Compound	Symmetry	Case	Method	Result
In6P5As	Pm	+1% biaxial strain in the (001) plane	GGA-PBEsol	longest distance from In to its first shell of neighbours 2.624 Å; strain normal to the (001) plane -0.596 %
Sr2Pd2In	C2/c	+1.5% biaxial strain in the (100) plane	r²SCAN	longest distance from In to its first shell of neighbours 2.787 Å; strain normal to the (100) plane -1.475 %
In3GaPAs3	Pm	+1.2% biaxial strain in the (100) plane	GGA-PBEsol	longest distance from In to its first shell of neighbours 2.654 Å; strain normal to the (100) plane -1.343 %